Computed values

CsLiPbSe2 (cesium lithium lead selenide) (C2/m, #12), (100) surface plane, slab thickness = 7.6 Å by DFT (r2SCAN) -> surface energy σ 0.06 J m⁻²
Ti-Pt-Ga compound TiPtGa (P63/mmc, #194), (11-20) surface plane, slab thickness = 6.5 Å by TM -> E_vac − EF 4.81 eV
Sr2CN2F2 (P-3m1, #164), (10-11) surface plane, slab thickness = 9.6 Å by hybrid DFT (HSE06) -> CBM depth below vacuum 0.94 eV
Mg2ZnO3 (magnesium zinc oxide) (P42/mmc, #131), point defect Li_Zn, 1 out of 4 by DFT (PBEsol) -> total spin magnetic moment of the cell 1 Bohr magnetons, largest single-site spin moment (m_max) 0.121 Bohr magnetons
Ba2SeTe (P4/mmm), (110) surface, 10.1 Å film by PET-OMat-S (machine-learned potential) -> surface energy σ 0.24 J m⁻²
MgSc6HfO12 (magnesium scandium hafnium oxide) (C2, #5), point defect Hf_Sc^{×} (site 2 of 4), supercell of 40 atoms by TASK -> total spin magnetic moment of the cell 1 Bohr magnetons, largest single-site spin moment (m_max) 0.447 Bohr magnetons
Ga4NP2Sb (Pmm2, #25), point defect V_Ga^{×} (next to 2 N), supercell of 32 atoms by DFT (r2SCAN) -> density of states N(E) averaged over approximately EF ± 0.4 eV 0.114 states/eV per atom
Y2PtTe (yttrium platinum telluride) (R3m, #160), (11-20) surface plane, slab thickness = 12.4 Å by DFT (r2SCAN) -> surface energy σ 1.05 J m⁻²
Ca-Mg-Cu compound CaMg2Cu2 (I4/mmm, #139), (100) surface plane, slab thickness = 6.2 Å by r2SCAN+D3(BJ)-ATM -> surface energy σ 1.02 J m⁻²
La-Ir-Sn compound LaIrSn3 (I4mm, #107), (100) surface plane, slab thickness = 9.5 Å by DFT (PBEsol) -> E_vac − EF 4.15 eV
Sr2Zn4AlGe3 (strontium zinc aluminum germanide) (P-4m2, #115), point defect V_Ge^{×} (4-fold site), supercell of 30 atoms by r2SCAN+SOC -> density of states N(E) averaged over approximately EF ± 0.4 eV 0.238 states/eV per atom
Rb2TiCl4Br2 (I4/mmm), Se substituting for Cl, 1 in 16 by WC (remark: doubtful: it includes the strain energy of another functional's geometry) -> substitution energy 2.79 eV
Nb-Rh compound NbRh3 (Pm-3m, #221), (311) surface plane, slab thickness = 7.0 Å by DFT (PBEsol) -> density of states N(E) averaged over approximately EF ± 0.2 eV 1.072 states/eV per atom
LaIr2In2 (I4/mmm), (100) surface, 6.4 Å film by vdW-DF-cx -> density of states N(E) averaged over approximately EF ± 0.2 eV 0.778 states/eV per atom
In3GaAl8As12 (indium gallium aluminum arsenide) (Cm, #8) by PBEsol+D3(BJ) (remark: doubtful: it includes the strain energy of another functional's geometry) -> mixing energy relative to InAl2As3 and GaAl2As3 in the Imm2 structure 1.898 meV/atom
Bi2WO6 (P42/mnm), neutral H interstitial, 36-atom cell by DFT (PBEsol) -> computed width of the largest electronic gap close to EF 0.866 eV, computed energy of the lowest unoccupied state relative to the highest occupied state 0.866 eV
HfPdAu2 (Pmmn) by hybrid DFT (HSE06) -> computed electronic band gap 0.00 eV
ordered MoSi0.5Ge1.5 (Cm, #8), point defect V_Mo^{×} (next to 8 Ge and 2 Si), supercell of 36 atoms by GAM -> density of states N(E) averaged over approximately EF ± 0.4 eV 0.189 states/eV per atom
Ta2AlC MAX phase (P63/mmc), Pb substituting for Ta, 1 in 16 by HISS -> density of states N(E) averaged over approximately EF ± 0.4 eV 0.268 states/eV per atom
Ti2Ni (I4/mcm) by mBEEF -> density of states N(E) averaged over approximately EF ± 0.4 eV 1.458 states/eV per atom
FePt5Zn4 (P4/mmm) by PBEsol+DMFT -> max. long-lived d moment (PM state) 2.805 Bohr magnetons, instantaneous d-shell moment (maximum over sites) 2.955 Bohr magnetons
Cr-Pt-In compound CrPt6In (P4/mmm, #123), point defect Mn_Cr, 1 out of 4 by r2SCAN+rVV10 (remark: doubtful: it includes the strain energy of another functional's geometry) -> substitution energy -0.84 eV
CsInBr3 (cesium indium bromide) (P-1, #2), (010) surface plane, slab thickness = 7.5 Å by MS1 (remark: doubtful: it includes the strain energy of another functional's geometry) -> surface energy σ 0.10 J m⁻²
C15 TiCo2 (Fd-3m), Mg substituting for Co, 1 in 16 by r2SCAN+rVV10 -> substitution energy 1.54 eV
VMo4Ge3 (C2/c) by DFT (PBEsol) -> density of states N(E) averaged over approximately EF ± 0.4 eV 0.628 states/eV per atom
A15 Mo, (001) surface plane, slab thickness = 8.1 Å by r2SCAN+SOC -> E_vac − EF 4.21 eV; vs lab value: Mo (Im-3m): work function = 4.4 eV (single crystal, (001) face)
Ag-Al compound AgAl5 (P-3m1, #164), point defect Si_Al (site 1 of 3), 1 out of 20 by DFT (PBEsol) -> density of states N(E) averaged over approximately EF ± 0.4 eV 0.391 states/eV per atom
AlBiO4 (aluminum bismuth oxide) (Cmmm, #65), (100) surface plane, slab thickness = 13.0 Å by DFT (r2SCAN) -> ⟨dNN⟩ 1.935 Å, film thickness measured between the outermost atomic centers 12.15 Å, minimum interatomic distance 1.829 Å
Cs2AuP (cesium gold phosphide) (Cmcm, #63) by hybrid DFT (HSE06) -> bulk modulus B0 17 GPa
AgAsS (Pnma, #62) by PET-OMat-S (machine-learned potential) -> E_f -0.08 eV/atom
tetragonal VIr, point defect Rh_Ir, 1 out of 16 by DFT (PBEsol) -> density of states N(E) averaged over approximately EF ± 0.4 eV 1.058 states/eV per atom
Bi-I, point defect Rh_Bi, 1 out of 32 by hybrid DFT (HSE06) (remark: doubtful) -> density of states N(E) averaged over approximately EF ± 0.4 eV 0.201 states/eV per atom